cesium triiodogermanate (CsGeI3) (#12) | r²SCAN+rVV10 | V_zz(Cs): 2.52 ×10²¹ V/m² | electric field gradient asymmetry η at the cesium nucleus: 0.01 | magnitude of the Cs quadrupole coupling constant: 0.209 MHz | highest-frequency Cs NQR line: 0.045 MHz
F1 Ra1 Te1 (#12) | r²SCAN+rVV10 | V_zz(Ra): 17.1 ×10²¹ V/m² | electric field gradient asymmetry η at the radium nucleus: 0.73 | V_zz(Te): 85.5 ×10²¹ V/m² | electric field gradient asymmetry η at the tellurium nucleus: 0.11 | V_zz(F): -0.92 ×10²¹ V/m² | electric field gradient asymmetry η at the fluorine nucleus: 0.30
Na3PS4 (I-43m) | DFT (r2SCAN) | V_zz(Na): -1.14 ×10²¹ V/m² | electric field gradient asymmetry η at the sodium nucleus: 0.00 | magnitude of the Na quadrupole coupling constant: 2.87 MHz | highest-frequency Na NQR line: 1.44 MHz | V_zz(P): 0.00 ×10²¹ V/m² | V_zz(S): 19.6 ×10²¹ V/m²
Sc8C3ON3 (R-3m) | DFT (r2SCAN) | V_zz(N): -0.95 ×10²¹ V/m² | electric field gradient asymmetry η at the nitrogen nucleus: 0.08 | magnitude of the N quadrupole coupling constant: 0.469 MHz | highest-frequency N NQR line: 0.361 MHz